formula; symmetry; system; theory; remark; result
wurtzite GaN; P6₃mc; Os_Ga, net spin moment: 0 μB for charge +1, 1 μB for charge 0; DFT-r2SCAN; "one charge would lose its carrier to a band; such barriers missed their lab check, and real ones can be far lower"; "classical capture barrier from the configuration-coordinate curves (electron capture at charge +1) 0.15 eV; classical capture barrier from the configuration-coordinate curves (hole capture at charge 0) 1.32 eV"
diamond cubic Si; Fd-3m; Bi on Si's site next to a vacancy of Si, net spin 1 μB at charge 0 and 2 μB at charge -1; HISS; "the spin is unsure; may be a broken-symmetry spin state; such barriers missed their lab check, and real ones can be far lower"; "classical capture barrier from the configuration-coordinate curves (electron capture at charge 0) 0.17 eV; Marcus capture barrier (electron capture at charge 0) 0.08 eV; Marcus capture barrier (hole capture at charge -1) 1.75 eV"
α-quartz SiO₂; P3₂21; Cr_Si, net spin moment: 1 μB for charge +1, 2 μB for charge 0; DFT-r2SCAN; "from an extrapolated curve; such barriers missed their lab check, and real ones can be far lower"; classical capture barrier from the configuration-coordinate curves (hole capture at charge 0) 0.02 eV
beta-Si₃N₄; P6₃/m; P_N, 3-coordinate N site, mean N–Si bond length 1.74 Å, spin-only moments 1 μB (charge +1) and 0 μB (charge 0), charge +1 in a higher-lying local minimum; HISS; "one charge is never the lowest (negative U); one vibration describes it poorly; from an extrapolated curve; such barriers missed their lab check, and real ones can be far lower"; classical capture barrier from the configuration-coordinate curves (hole capture at charge 0) 0.01 eV
m-HfO₂; -; Tiᵢ, net spin moment: 0 μB for charge +2, 1 μB for charge +1; HISS; "the spin is unsure; a lower electronic state was found; such barriers missed their lab check, and real ones can be far lower"; "classical capture barrier from the configuration-coordinate curves (electron capture at charge +2) 0.22 eV; Marcus capture barrier (electron capture at charge +2) 0.20 eV"
α-Al₂O₃; R-3c; Oᵢ, net spin moment: 1 μB for charge -1, 0 μB for charge -2; DFT-HSE06; "one charge is never the lowest (negative U); from an extrapolated curve; such barriers missed their lab check, and real ones can be far lower"; classical capture barrier from the configuration-coordinate curves (hole capture at charge -2) 0.23 eV
HfZrO4; Pc; Pt on Hf's site, net spin 1 μB at charge -1 and 0 μB at charge -2, in a metastable form at charge -2; DFT-HSE06; "one vibration describes it poorly; such barriers missed their lab check, and real ones can be far lower"; "classical capture barrier from the configuration-coordinate curves (electron capture at charge -1) 0.28 eV; Marcus capture barrier (electron capture at charge -1) 0.21 eV"
InGaZnO₄; P2/m; Zn_Ga, ordered cation arrangement, net magnetization 2 μB (q = +1), 1 μB (q = 0), local-minimum rather than ground-state structure for q = +1; DFT-r2SCAN; "one charge would lose its carrier to a band; depends on the cell's size; from an extrapolated curve; such barriers missed their lab check, and real ones can be far lower"; "classical capture barrier from the configuration-coordinate curves (electron capture at charge +1) 2.10 eV; Marcus capture barrier (electron capture at charge +1) 2.23 eV; Marcus capture barrier (hole capture at charge 0) 0.14 eV"
4H-SiC; -; Hᵢ, net spin moment: 0 μB for charge +1, 1 μB for charge 0; DFT-HSE06; "one charge is never the lowest (negative U); one vibration describes it poorly; from an extrapolated curve; such barriers missed their lab check, and real ones can be far lower"; "classical capture barrier from the configuration-coordinate curves (electron capture at charge +1) 0.17 eV; Marcus capture barrier (electron capture at charge +1) 0.18 eV; Marcus capture barrier (hole capture at charge 0) 0.02 eV"
diamond-cubic Ge; Fd-3m; N_Ge-Si_Ge, net spin moment: 0 μB for charge +1, 1 μB for charge 0; DFT-HSE06; such barriers missed their lab check, and real ones can be far lower; "classical capture barrier from the configuration-coordinate curves (hole capture at charge 0) 0.09 eV; Marcus capture barrier (hole capture at charge 0) 0.02 eV"
beta-Ga₂O₃; -; Ag_Ga, Ga site in a shell of 6 O, mean radius 2.00 Å, charge states +1 and 0 with net moments of 1 μB and 2 μB respectively; DD-r2SCAN; such barriers missed their lab check, and real ones can be far lower; "classical capture barrier from the configuration-coordinate curves (electron capture at charge +1) 1.72 eV; Marcus capture barrier (electron capture at charge +1) 2.27 eV"
rock salt MgO; -; S_O, net spin moment: 0 μB for charge +2, 1 μB for charge +1; HISS; "a lower electronic state was found; one vibration describes it poorly; such barriers missed their lab check, and real ones can be far lower"; "classical capture barrier from the configuration-coordinate curves (electron capture at charge +2) 1.86 eV; Marcus capture barrier (electron capture at charge +2) 1.12 eV; classical capture barrier from the configuration-coordinate curves (hole capture at charge +1) 0.43 eV; Marcus capture barrier (hole capture at charge +1) 0.29 eV"
wurtzite ZnO; P6₃mc; Rh_Zn, net spin moment: 2 μB for charge +1, 3 μB for charge 0; DFT-HSE06; "a lower electronic state was found; one vibration describes it poorly; such barriers missed their lab check, and real ones can be far lower"; classical capture barrier from the configuration-coordinate curves (electron capture at charge +1) 0.24 eV
bixbyite In2O3; Ia-3; Mo on In's site, on the In site with 6 O neighbours at a mean 2.19 Å, net spin 1 μB at charge +2 and 2 μB at charge +1, in a metastable form at charge +2; DFT-HSE06; "the host also self-traps holes; from an extrapolated curve; such barriers missed their lab check, and real ones can be far lower"; classical capture barrier from the configuration-coordinate curves (hole capture at charge +1) 0.46 eV